Computed values

Q: What does harmonic transition-state theory on optB88-vdW//rev-vdW-DF2 give for the reaction Ru(CH2CHCHCH2)(PhEt)* → Ru(cyclo[C(CHCH3)CHCHCHCHCH])(CH2CHCHCH2)* + H* on Ru(0001) precovered with 5.0 O per nm² (1.59 nm² cell, PhEt: ethylbenzene) (remark: the same calculation in rev-vdW-DF2 missed its lab check on clean surfaces' barriers; may be too fast, as any rise to the separated fragments isn't counted)?
A: The base-10 logarithm of the reaction probability per incident gas molecule at 300 °C, if not blocked by the layer is 0.0.